HISS gives N on O's site near the interface of amorphous HfO2 on amorphous SiO2 (1.3 Å into the amorphous HfO2 from interface 1, at a site bonded to 3 Hf) (remark: one site in one model; includes a wider rearrangement of the stack; not converged with the cell's size; an unsure charge correction; the same calculation in HSE06 missed its lab check) an effective correlation energy U_eff at charge state +2 of 1.34 eV.